DFT results

1. I in place of one Ru atom 4.4 Å below the Ru(10-11) surface: rev-vdW-DF2 Δz of I from the topmost clean-surface atoms (positive outward) -4.34 Å, I off-centering distance 0.04 Å, shortest I–Ru distance 2.70 Å, Bader charge on I 0.14 e, max. host atom displacement 0.16 Å